At the r2SCAN meta-GGA level, W_Mg in magnesium aluminium oxide spinel [Fd-3m, no. 227] (remark: the spin is unsure) shows a W local moment for q = +3 (PAW sphere) of 0.81 μB, a W local moment for q = +2 (PAW sphere) of 1.67 μB, a W local moment for q = +1 (PAW sphere) of 2.37 μB, a W local moment for q = 0 (PAW sphere) of 3.02 μB and a W local moment for q = -2 (PAW sphere) of 3.04 μB.